Q: What does PET-OMat-S (machine-learned potential) give for Ba₂TiTaO₆ (#123)?
A: The cell volume per atom is 13.7 Å³/atom.

Task: estimate the PET-OMAD-S (machine-learned potential) result for ordered Mg₀.₅Zn₀.₅O (#123) (biaxial ε_∥ = +1.5%, (001) plane).
Answer: cell volume per atom 9.7 Å³/atom